formula & space group & functional & result \\
\hline
orthorhombic Li$_2$CdGeO$_4$ & Pmn2$_1$, no. 31 & harmonic phonons in HSE06 (as a correction to r2SCAN's) & mean phonon frequency by HSE06 383 cm⁻¹; zero-point energy by HSE06 71.3 meV per atom; lowest phonon among the waves that double the cell (negative if imaginary) by HSE06 58 cm⁻¹; top of the phonon spectrum by HSE06 805 cm⁻¹; root-mean-square displacement of Ge along one axis at 0 K by HSE06 0.0363 Å; mean force constant of Ge by HSE06 601 N/m \\
moganite (SiO$_2$) & - & harmonic phonons in HSE06 (as a correction to r2SCAN's) & mean phonon frequency by HSE06 566 cm⁻¹; zero-point energy by HSE06 105.3 meV per atom; lowest phonon among the waves that double the cell (negative if imaginary) by HSE06 55 cm⁻¹; top of the phonon spectrum by HSE06 1264 cm⁻¹; root-mean-square displacement of O along one axis at 0 K by HSE06 0.0623 Å; mean force constant of O by HSE06 422 N/m \\